First-principles data

- S-adsorbed Ag(111) (θ = 13.9 S/nm², initially adsorbate-free surface), periodic surface cell, 0.86 nm² in area: r2SCAN+rVV10 (remark: a rebuilt layer, which a real surface needn't reach; from a provisional projection) mean ICOHP of the intact Ag–Ag back bonds before modification, for surface Ag bonded to 2 S of the added atoms -0.61 eV, mean ICOHP of the intact Ag–Ag back bonds after modification, for surface Ag bonded to 2 added S -0.49 eV